First-principles data

r²SCAN ΔSCF gives boron-site beryllium neighboring a nitrogen vacancy in zincblende boron nitride (charge +2, atom: Be with 3 N at 1.57 to 1.58 Å, part of the defect) (remark: such values missed their lab check, which had only other elements) a core-level Be 1s binding-energy shift (relative to Be on B's site at charge -1) of 2.96 eV.